gas-phase reaction Si(hmds)(OMe)3 → Si(OMe)3 + hmds, hmds: bis(trimethylsilyl)amido / a collision-limit estimate on CCSD(T)//PBE0-D3(BJ) (remark: not checked against measurements) / log10 of an upper bound on the high-pressure rate constant in s⁻¹ (200 °C): -34.5 / log10 of an upper bound on the high-pressure rate constant in s⁻¹ (300 °C): -24.7 / log10 of an upper bound on the high-pressure rate constant in s⁻¹ (400 °C): -17.8